Task: estimate the HSE06 hybrid DFT result for Cd substituting for Ga (site 7 of 7) in Ga7AlN5As3 (P1) (1 in 14) (remark: doubtful).
Answer: substitution energy E<sub>sub</sub> -0.23 eV

Task: estimate the HSE06+D3(BJ) result for Br<sub>Se</sub> in 2H-NbSe<sub>2</sub> (P6<sub>3</sub>/mmc) (1 in 16) (remark: doubtful: the cells may differ in a second way, such as a distortion that only some of them made, so their differences needn't come from the stated change).
Answer: substitution energy E<sub>sub</sub> -0.92 eV

Q: What does PET-OMAD-S (machine-learned potential) give for Cd<sub>Zn</sub> in orthorhombic Y<sub>2</sub>ZnAl (Amm2) (1 in 6)?
A: The substitution energy E<sub>sub</sub> is 0.07 eV.

Task: estimate the MS1 result for W substituting for In in InTe (Fm-3m) (1 in 16) (remark: doubtful: it includes the strain energy of another functional's geometry).
Answer: substitution energy E<sub>sub</sub> 2.16 eV

Q: What does DFT (PBEsol) give for Ru<sub>Ir</sub> (6-fold site) in monoclinic Ir<sub>3</sub>Ni<sub>5</sub>Si<sub>8</sub> (Cm) (1 in 6)?
A: The substitution energy E<sub>sub</sub> is 0.27 eV.

Q: What does DFT (PBEsol) give for Ge<sub>Ga</sub> in tetragonal ordered CuIn<sub>0.5</sub>Ga<sub>0.5</sub>Te<sub>2</sub> (I-42m) (1 in 4)?
A: The substitution energy E<sub>sub</sub> is 1.09 eV.

Q: What does DFT (PBEsol) give for Cr<sub>Ni</sub> in L12 MnNi<sub>3</sub> (Pm-3m) (1 in 24) (remark: doubtful)?
A: The substitution energy E<sub>sub</sub> is 0.05 eV.

Q: What does r2SCAN meta-GGA give for Zn<sub>Pt</sub> in cubic ThPt<sub>4</sub>Ge<sub>12</sub> (Im-3) (1 in 8)?
A: The substitution energy E<sub>sub</sub> is 1.93 eV.